At the r²SCAN level, MgHfS3 (Fddd) shows a density ρ of 4.77 g/cm³ and a cohesive energy Ec of 5.08 eV per atom. According to r²SCAN, Cr4FeBe7 (P-3m1) has a maximum magnetic moment on an individual atom of 2.69 μB, a magnetization of 0.28 T, an absolute value of the spin polarization at EF of 11 % and an energy of the lowest non-ferromagnetic order relative to the ferromagnetic state of -184 meV per magnetic atom. According to r²SCAN, CsAg2BaTe4 (I4mm, #107) has a density ρ of 6.08 g/cm³, a signed distance to the hull of all other phases (positive above) of 3 meV per atom, a cohesive energy Ec of 3.07 eV per atom and a total density of states (TDOS) at EF of 0.258 per eV per atom. At the GGA-PBE level, Ta2Si (I4/mcm, #140) shows a modulus of elasticity in shear of 113 GPa and a modulus of elasticity of 288 GPa. At the r²SCAN level, NbBeSi (Pnma, #62) shows an atomic volume of 12.6 Å³ per atom. According to r2SCAN+U, CoMn2F6 (Pnnm, #58) has a formation energy per atom of -2.75 eV per atom. At the r²SCAN level, HfSnO3 (R3m, #160) shows a density ρ of 7.97 g/cm³ and a cohesive energy Ec of 6.33 eV per atom. According to r²SCAN, BaInSn (P63/mmc) has a K0 of 34 GPa. According to HSE, LaHfTaO6 (Cm, #8) has an atomic volume of 12.8 Å³ per atom. At the r2SCAN+D4 level, PBrCl3 (Cm, #8) shows an atomic volume of 30.9 Å³ per atom. At the r2SCAN+rVV10 level, RbTlPbO2 (P21/c, #14) shows a magnetic moment of 0.00 μB per atom. At the r²SCAN level, Zn4TlAs3 (Amm2, #38) shows a calculated smallest direct gap of 0.43 eV.